Simulation summary

r2SCAN gives the (001) surface of TaCuGe (Pnma) (14.7 Å film) an E_vac − E_F of 4.26 eV.
r2SCAN predicts that the (100) surface plane of NbWMo3 (I4mm) (d_slab = 9.5 Å) has an E_vac − E_F of 3.94 eV.